Simulation summary

Within HSE12s, the neutral V_Rh defect (site 1 of 2) in Al₅PtRh₄ (space group P4/mmm) (40-atom cell) is found to have an electronic density of states near the Fermi level (within about 0.4 eV) of 0.245 states/eV per atom.
The Cd_Mg defect in Au₂MgY (space group Fm3̄m) (1 in 8) was studied in GGA-PBEsol, where its electronic density of states near the Fermi level (within about 0.4 eV) equals 0.518 states/eV per atom.
The Al_Ge defect (site 2 of 3) in AgGe₄Ni₃Y₂ (space group C222) (1 in 12) was studied in r²SCAN, where its electronic density of states near the Fermi level (within about 0.4 eV) equals 0.443 states/eV per atom.
AsCd₂CsRbSb (space group Imm2) was studied in vdW-DF-cx, where its electronic density of states near the Fermi level (within about 0.4 eV) equals 0.116 states/eV per atom.